Calculated properties

r2SCAN predicts that rhombohedral LiGdS2 (space group R-3m, rhombohedral) has a computed band gap Eg of 2.33 eV.

HSE06 gives glaserite-type K3ScV2O8 a computed band gap Eg of 4.71 eV.

r2SCAN+rVV10 predicts that perovskite NaMgH3 has a computed band gap Eg of 4.16 eV.

PBEsol gives Cs2PoSeS (space group Imm2) a computed band gap Eg of 0.43 eV.